gaseous Mo(EtCp)2, name: bis(ethylcyclopentadienyl)molybdenum / binary-encounter-Bethe (BEB) theory on Hartree-Fock orbitals with an ωB97M-V threshold (remark: not checked against measurements; Hartree-Fock's electronic state may differ from DFT's) / total electron-impact ionization cross section at 50 eV: 35.9 Å² / total electron-impact ionization cross section at 70 eV: 37.8 Å² / total electron-impact ionization cross section at 100 eV: 36.6 Å² / total electron-impact ionization cross section at 200 eV: 28.9 Å² / total electron-impact ionization cross section at 500 eV: 16.9 Å² / total electron-impact ionization cross section at 1000 eV: 10.2 Å²
gaseous GaH2(OH2), name: aquadihydridogallium / binary-encounter-Bethe (BEB) theory on Hartree-Fock orbitals with an ωB97M-V threshold (remark: not checked against measurements) / total electron-impact ionization cross section at 50 eV: 6.36 Å² / total electron-impact ionization cross section at 70 eV: 6.60 Å² / total electron-impact ionization cross section at 100 eV: 6.38 Å² / total electron-impact ionization cross section at 200 eV: 5.17 Å² / total electron-impact ionization cross section at 500 eV: 3.23 Å² / total electron-impact ionization cross section at 1000 eV: 2.05 Å²
gaseous Co(CO)2(NO)(CNMe), name: dicarbonyl(methyl isocyanide)(nitrosyl)cobalt / binary-encounter-Bethe (BEB) theory on Hartree-Fock orbitals with an ωB97M-V threshold (remark: not checked against measurements; its ionization threshold is unsure; Hartree-Fock's electronic state may differ from DFT's; spin-contaminated) / total electron-impact ionization cross section at 50 eV: 13.1 Å² / total electron-impact ionization cross section at 70 eV: 15.0 Å² / total electron-impact ionization cross section at 100 eV: 15.7 Å² / total electron-impact ionization cross section at 200 eV: 13.9 Å² / total electron-impact ionization cross section at 500 eV: 8.94 Å² / total electron-impact ionization cross section at 1000 eV: 5.64 Å²
gaseous Ga(Me-amd), name: (N,N'-dimethylacetamidinato)gallium / binary-encounter-Bethe (BEB) theory on Hartree-Fock orbitals with an ωB97M-V threshold (remark: not checked against measurements) / total electron-impact ionization cross section at 50 eV: 16.2 Å² / total electron-impact ionization cross section at 70 eV: 17.2 Å² / total electron-impact ionization cross section at 100 eV: 16.8 Å² / total electron-impact ionization cross section at 200 eV: 13.5 Å² / total electron-impact ionization cross section at 500 eV: 8.14 Å² / total electron-impact ionization cross section at 1000 eV: 5.03 Å²
gaseous Ru(C6H6)2, name: bis(benzene)ruthenium / binary-encounter-Bethe (BEB) theory on Hartree-Fock orbitals with an ωB97M-V threshold (remark: not checked against measurements; Hartree-Fock's electronic state may differ from DFT's) / total electron-impact ionization cross section at 50 eV: 30.8 Å² / total electron-impact ionization cross section at 70 eV: 32.4 Å² / total electron-impact ionization cross section at 100 eV: 31.5 Å² / total electron-impact ionization cross section at 200 eV: 25.0 Å² / total electron-impact ionization cross section at 500 eV: 14.7 Å² / total electron-impact ionization cross section at 1000 eV: 8.92 Å²
gaseous TaF(OH), name: fluoro(hydroxo)tantalum / binary-encounter-Bethe (BEB) theory on Hartree-Fock orbitals with an ωB97M-V threshold (remark: not checked against measurements; Hartree-Fock's electronic state may differ from DFT's; a ground state's spin is unsure) / total electron-impact ionization cross section at 50 eV: 7.29 Å² / total electron-impact ionization cross section at 70 eV: 7.77 Å² / total electron-impact ionization cross section at 100 eV: 7.71 Å² / total electron-impact ionization cross section at 200 eV: 6.41 Å² / total electron-impact ionization cross section at 500 eV: 3.95 Å² / total electron-impact ionization cross section at 1000 eV: 2.44 Å²
gaseous W(NH2)3, name: triamidotungsten / binary-encounter-Bethe (BEB) theory on Hartree-Fock orbitals with an ωB97M-V threshold (remark: not checked against measurements; Hartree-Fock's electronic state may differ from DFT's) / total electron-impact ionization cross section at 50 eV: 12.9 Å² / total electron-impact ionization cross section at 70 eV: 13.5 Å² / total electron-impact ionization cross section at 100 eV: 13.2 Å² / total electron-impact ionization cross section at 200 eV: 10.5 Å² / total electron-impact ionization cross section at 500 eV: 6.23 Å² / total electron-impact ionization cross section at 1000 eV: 3.79 Å²
gaseous RhCp(PH3), name: (cyclopentadienyl)(phosphine)rhodium / binary-encounter-Bethe (BEB) theory on Hartree-Fock orbitals with an ωB97M-V threshold (remark: not checked against measurements; Hartree-Fock's electronic state may differ from DFT's; a ground state's spin is unsure) / total electron-impact ionization cross section at 50 eV: 20.6 Å² / total electron-impact ionization cross section at 70 eV: 21.5 Å² / total electron-impact ionization cross section at 100 eV: 20.8 Å² / total electron-impact ionization cross section at 200 eV: 16.5 Å² / total electron-impact ionization cross section at 500 eV: 9.68 Å² / total electron-impact ionization cross section at 1000 eV: 5.87 Å²
gaseous SiMe2(NHSiMe3), name: dimethyl(trimethylsilylamido)silicon / binary-encounter-Bethe (BEB) theory on Hartree-Fock orbitals with an ωB97M-V threshold (remark: not checked against measurements) / total electron-impact ionization cross section at 50 eV: 22.1 Å² / total electron-impact ionization cross section at 70 eV: 23.2 Å² / total electron-impact ionization cross section at 100 eV: 22.3 Å² / total electron-impact ionization cross section at 200 eV: 17.3 Å² / total electron-impact ionization cross section at 500 eV: 9.98 Å² / total electron-impact ionization cross section at 1000 eV: 6.00 Å²
gaseous SiHMe2, name: hydridodimethylsilicon / binary-encounter-Bethe (BEB) theory on Hartree-Fock orbitals with an ωB97M-V threshold (remark: not checked against measurements) / total electron-impact ionization cross section at 50 eV: 9.58 Å² / total electron-impact ionization cross section at 70 eV: 9.86 Å² / total electron-impact ionization cross section at 100 eV: 9.34 Å² / total electron-impact ionization cross section at 200 eV: 7.12 Å² / total electron-impact ionization cross section at 500 eV: 4.04 Å² / total electron-impact ionization cross section at 1000 eV: 2.42 Å²
gaseous Ir(allyl), name: (allyl)iridium / binary-encounter-Bethe (BEB) theory on Hartree-Fock orbitals with an ωB97M-V threshold (remark: not checked against measurements; Hartree-Fock's electronic state may differ from DFT's) / total electron-impact ionization cross section at 50 eV: 15.4 Å² / total electron-impact ionization cross section at 70 eV: 15.8 Å² / total electron-impact ionization cross section at 100 eV: 15.2 Å² / total electron-impact ionization cross section at 200 eV: 11.9 Å² / total electron-impact ionization cross section at 500 eV: 6.97 Å² / total electron-impact ionization cross section at 1000 eV: 4.21 Å²
gaseous Hf(O)H, name: hydridooxohafnium / binary-encounter-Bethe (BEB) theory on Hartree-Fock orbitals with an ωB97M-V threshold (remark: not checked against measurements; Hartree-Fock's electronic state may differ from DFT's) / total electron-impact ionization cross section at 50 eV: 6.58 Å² / total electron-impact ionization cross section at 70 eV: 6.76 Å² / total electron-impact ionization cross section at 100 eV: 6.49 Å² / total electron-impact ionization cross section at 200 eV: 5.14 Å² / total electron-impact ionization cross section at 500 eV: 3.04 Å² / total electron-impact ionization cross section at 1000 eV: 1.85 Å²
gaseous Si(NMe2)(OMe)2, name: (dimethylamido)dimethoxosilicon / binary-encounter-Bethe (BEB) theory on Hartree-Fock orbitals with an ωB97M-V threshold (remark: not checked against measurements) / total electron-impact ionization cross section at 50 eV: 17.2 Å² / total electron-impact ionization cross section at 70 eV: 18.6 Å² / total electron-impact ionization cross section at 100 eV: 18.4 Å² / total electron-impact ionization cross section at 200 eV: 15.0 Å² / total electron-impact ionization cross section at 500 eV: 8.92 Å² / total electron-impact ionization cross section at 1000 eV: 5.44 Å²
gaseous ZrH2F, name: fluorodihydridozirconium / binary-encounter-Bethe (BEB) theory on Hartree-Fock orbitals with an ωB97M-V threshold (remark: not checked against measurements; Hartree-Fock's electronic state may differ from DFT's) / total electron-impact ionization cross section at 50 eV: 6.20 Å² / total electron-impact ionization cross section at 70 eV: 6.48 Å² / total electron-impact ionization cross section at 100 eV: 6.31 Å² / total electron-impact ionization cross section at 200 eV: 5.09 Å² / total electron-impact ionization cross section at 500 eV: 3.06 Å² / total electron-impact ionization cross section at 1000 eV: 1.88 Å²
gaseous Ti(OMe)3, name: trimethoxotitanium / binary-encounter-Bethe (BEB) theory on Hartree-Fock orbitals with an ωB97M-V threshold (remark: not checked against measurements; Hartree-Fock's electronic state may differ from DFT's) / total electron-impact ionization cross section at 50 eV: 14.6 Å² / total electron-impact ionization cross section at 70 eV: 16.1 Å² / total electron-impact ionization cross section at 100 eV: 16.2 Å² / total electron-impact ionization cross section at 200 eV: 13.5 Å² / total electron-impact ionization cross section at 500 eV: 8.28 Å² / total electron-impact ionization cross section at 1000 eV: 5.11 Å²
gaseous MoCp(allyl)(CO), name: (allyl)(carbonyl)(cyclopentadienyl)molybdenum / binary-encounter-Bethe (BEB) theory on Hartree-Fock orbitals with an ωB97M-V threshold (remark: not checked against measurements; Hartree-Fock's electronic state may differ from DFT's; a ground state's spin is unsure) / total electron-impact ionization cross section at 50 eV: 25.1 Å² / total electron-impact ionization cross section at 70 eV: 26.6 Å² / total electron-impact ionization cross section at 100 eV: 25.9 Å² / total electron-impact ionization cross section at 200 eV: 20.6 Å² / total electron-impact ionization cross section at 500 eV: 12.2 Å² / total electron-impact ionization cross section at 1000 eV: 7.39 Å²